Simulation summary

ordered Sc₀.₄In₀.₆N(11-20) surface in R3m, 5.2 Å slab / r2SCAN+D3(BJ)-ATM+SOC (remark: doubtful: it includes the strain energy of another functional's geometry) / surface formation energy: 1.78 J m⁻²
MgSnSi₂O₆ in R3, 2D slab, layer count 2 / rev-vdW-DF2 / cleaving energy: 0.22 J m⁻²
MgCu₃Ga₂(10-10) surface in P6₃/mmc, 3.6 Å slab / GGA-PBEsol / WF: 4.37 eV
TaTi3Cu6Ga2 in Cm / GGA-PBEsol (remark: doubtful: it relaxed to a cell whose proportions differ from the given one's by over 8%) / volume: 13.7 Å^3/atom
Mg₂ZnO₃, film, in (001) orientation,, around 13 Å thick, {100} surface in the parent cubic setting, substitutional Cd on the outermost Zn sites / HSE12s / ionisation energy: 3.62 eV
ordered Zr₀.₇₅Ti₀.₂₅Sb₀.₅As₀.₅ in P3m1, neutral titanium antisite on the antimony site (next to 3 Ti and 3 Zr), 32-site supercell, all Δμ = 0 relative to the elemental phases / PET-MAD-S 1.6 (machine-learned potential) / defect formation energy: 3.29 eV
IrAlO₄(100) surface in Cmmm, 6.2 Å slab / LDA / electronic DOS in a window of about ±0.2 eV centered on the Fermi energy: 0.461 states/eV per atom
YbRu₂Si₂, film, in (100) orientation,, with a thickness of about 8 Å / GGA-PBEsol / lattice parameter along the a axis: 4.130 Å / unit cell dimension b: 9.523 Å / mean nearest-neighbor separation: 2.487 Å / vertical height h between the lowest and highest atoms: 6.204 Å
Ga6AlAs4Sb3 in P1, neutral As-on-Sb antisite (site 3 of 3), 28-atom cell / LDA / calculated energy of the lowest unoccupied state relative to the highest occupied state: 0.033 eV
K₂MnHgCl₆ in P-1 / PET-OMat-S (machine-learned potential) (remark: not the ground state) / volume: 27.4 Å^3/atom
CsRbAg₂HfSe₄ in P2, neutral hafnium antisite on the silver site (site 2 of 2), 36-atom supercell / r2SCAN+D3(BJ) / calculated largest gap near EF: 1.408 eV / calculated energy of the lowest unoccupied state relative to the highest occupied state: 0.348 eV
Tl₂SeBr₆ in I4/m / r²SCAN / average electron effective mass: 0.48 m_e
TiFeTe in F-43m, S substituting for Te, 1 in 16 / HISS / calculated largest gap near EF: 1.954 eV / calculated energy of the lowest unoccupied state relative to the highest occupied state: 1.954 eV
ZrPtPd2 in Cmcm / PET-MAD-S 1.6 (machine-learned potential) / bulk modulus K: 164 GPa
La₄AsTe₃ in I4/mmm / GGA-PBEsol / bulk modulus K: 64 GPa
Ca2Zn2As3 in P-1, Au substituting for Zn (site 1 of 2), 1 in 8 / r2SCAN+D3(BJ)-ATM / calculated largest gap near EF: 0.480 eV / calculated energy of the lowest unoccupied state relative to the highest occupied state: 0.000 eV
orthorhombic perovskite NaOsO₃(100) surface, 8.0 Å slab / r²SCAN / WF: 4.73 eV
TiVO₄ in P2₁2₁2₁ / r²SCAN / highest spin magnetic moment among all atomic sites: 0.825 μB / enthalpy of mixing ΔH_mix from the Pbca end members TiO₂ and VO₂: 13.48 meV per atom
Ti6InGaSe in F-43m / MACE-MPA-0+D3(BJ) (machine-learned potential) / transverse acoustic velocity vT in polycrystalline form: 2.465 km s⁻¹ / Debye characteristic temperature from elastic data: 318.0 K
Ca2Ta2O7 in Fd-3m / HSE06 / calculated largest gap near EF: 3.688 eV / calculated energy of the lowest unoccupied state relative to the highest occupied state: 3.688 eV
NpFe₂Si₂ in I4/mmm / LDA / formation energy per atom: -0.40 eV atom⁻¹
KNaTeBr₆ in P312, neutral missing bromine atom, 27-site supercell, all Δμ = 0 relative to the elemental phases / GGA-PBEsol / defect formation energy: 1.64 eV
AlNbO₄ in F-43m, neutral missing aluminum atom, 24-site supercell, all Δμ = 0 relative to the elemental phases / GGA-PBEsol / defect formation energy: 14.58 eV
stannite-type Cu₂ZnGeSe₄, arsenic-for-selenium substitution, 1 of 16 replaced / r²SCAN / lattice parameter along the a axis: 5.561 Å / c lattice constant: 11.24 Å / doped-site bond distance d_avg, averaged over the 4 nearest neighbours: 2.369 Å / ΔV/V (per-atom volumes): -0.157 %
TiNiAl3 in Cmcm / r²SCAN / volume: 14.4 Å^3/atom
RuIr4 in I4/m, (100) surface, 6.0 Å film / LDA / WF: 5.42 eV
Bi3Te2S in P-3m1, V substituting for Bi (next to 3 S), 1 in 18 / BEEF-vdW (remark: doubtful: the moment doesn't fit the electron count, so bands are partly filled on this k-mesh) / total magnetic moment per cell: 2.221 μB / highest spin magnetic moment among all atomic sites: 1.978 μB
LiMgInO₃(010) surface in Imm2, 10.7 Å slab / GGA-PBEsol / EA: 3.18 eV
ordered Ga₂.₅Al₀.₅NP₂ in Cm, neutral phosphorus antisite on the gallium site (site 5 of 5), 36-atom supercell / HSE03 / calculated largest gap near EF: 0.599 eV / calculated energy of the lowest unoccupied state relative to the highest occupied state: 0.599 eV
ordered Ba₀.₅Sr₀.₅GaAl in P4mm, germanium-for-gallium substitution (site 1 of 2), 1 of 8 replaced / optB86b-vdW (remark: doubtful: it includes the strain energy of another functional's geometry) / substitution energy E_sub: -0.08 eV
Ti3AgCu4 in Pmm2, neutral Cu vacancy (next to 4 Cu and 8 Ti), 32-atom cell / r²SCAN / electronic DOS in a window of about ±0.4 eV centered on the Fermi energy: 0.783 states/eV per atom
Co₃PdNi₂(11-20) surface in P3m1, 5.1 Å slab / HSE06 / net magnetization: 1.40 Bohr magnetons per atom